With r2SCAN, we obtain for the scandium indium gallium oxide ScInGa2O6 (space group Cm) (remark: doubtful: it includes the strain energy of another functional's geometry) an enthalpy of mixing ΔH_mix from the C2/m end members InGaO3 and ScGaO3 of 4.761 meV/atom.